Computed values

Within HSE06 hybrid DFT, TiTaCN (#166) is found to have a density of states within about 0.2 eV of the Fermi level of 0.273 states/eV per atom.

Within HSE06 hybrid DFT, Au3InSnBi (#146) (remark: without LO-TO splitting) is found to have a top optical phonon of 150 cm⁻¹.